Simulation summary

Task: estimate the HSE06 hybrid DFT result for NiSr2BaSi2O8 (P-3m1, trigonal).
Answer: crystallographic density D_x 5.047 g/cm3, mean distance to the closest neighbouring atom 1.847 angstrom, unit cell dimension a 5.487 angstrom, cell parameter along the c axis 7.008 angstrom and average of the 6 shortest interatomic distances from the Ni site 2.082 angstrom

Q: What does HSE06 hybrid DFT give for BaAuCu (P-6m2)?
A: The elastic-constant Debye temperature T_D is 169.0 K.

Q: What does mBJ give for SnHf2GeO8 (Cmm2, orthorhombic)?
A: The electron band mass is 0.53 m₀.

Q: What does PBEsol+SOC give for the Ca-Mn-Bi compound CaMn2Bi2 (P21/m, monoclinic) (remark: not the ground state)?
A: The computed electronic band gap is 0.00 eV.